PBEsol gives LiSi₂N₃ (Cmc2₁) (remark: doubtful: it includes the strain energy of another functional's geometry) a heat of formation of -1.21 eV/atom.
PBE+D3(BJ) gives a 2D sheet of ordered ZrSnS₂.₅Se₁.₅ (Pm) (2L) a calculated VBM–CBM gap of 0.00 eV.
PBEsol gives ZrPdTe₄ (C2/m) a density of states within about 0.4 eV of the Fermi energy of 0.538 states/eV per atom, a direction-averaged Drude plasma frequency of 3.621 eV and an orientation-averaged ρλ product of 19.54 10⁻¹⁶ Ω m².
HSE06@PBE gives Ga₃As₂Sb (Imm2) a calculated VBM–CBM gap of 0.81 eV.
PBE+D3(BJ) predicts that HfZrBr3Cl5 (P1) has an enthalpy of mixing ΔH_mix from the P2 end members HfZrCl₈ and HfZrBr₈ of 2.505 meV per atom.
MACE-MPA-0 (machine-learned potential) gives substitutional Ge on the Si site in SmMn₂Si₂ (I4/mmm) (1-in-10 replacement) a substitutional energy of 0.34 eV.
PBEsol gives alpha-Al2O3 (R-3c) a heat of formation of -3.11 eV/atom. Measurements on Al2O3 (R-3c) find a formation enthalpy of -1669.8 kJ/mol, or -3.4613 eV/atom (α, 298 K).
PBE+D3(BJ) predicts that a 2D sheet of CdTeMoO₆ (P4̄2₁m) (layer count 1) has a cleavage energy of 0.52 J/m².
MACE-MPA-0 (machine-learned potential) gives ordered CdSe₀.₂₅S₀.₇₅ (Pm3̄m) a bulk modulus K of 68 GPa.
PBE gives the (010) surface of ZrTiNb2N4 (C2/m) (4.7 Å film) a mean nearest-neighbour distance of 2.058 Å, a film thickness t from the outermost nuclear positions of 3.137 Å and a min. internuclear distance of 2.008 Å.
PBE gives the (101̄1) face of Sn₄As₃ (R3̄m) (7.0 Å thick film) an E_surf of 0.45 J/m².
PET-OMat-S (machine-learned potential) predicts that the (112̄0) face of CSi₂ (P3m1) (6.4 Å thick film) has an E_surf of 1.31 J/m².
SevenNet-l3i5 (machine-learned potential) predicts that Sb substituting for Si (next to 4 Si) in Si4Ge3Sn (P3m1) (1 in 16) has a substitutional energy of 0.45 eV.
LDA predicts that CoNi (R3̄m) (remark: doubtful: it includes the strain energy of another functional's geometry) has a heat of formation of 0.02 eV/atom.
rev-vdW-DF2 gives ordered WAsI₀.₇₅Br₀.₂₅ (Pm) a heat of formation of 0.08 eV/atom.
PBE gives In₂GaPAs₂ (Imm2) a V/N of 26.5 Å³/atom.